* PbSeS in Pmn2$_1$, No. 31: SG4 (remark: doubtful: the cell and its end members may not have kept one structure) alloy formation enthalpy from the Pnnm parent compounds PbSe$_2$ and PbS$_2$ 10.98 meV/atom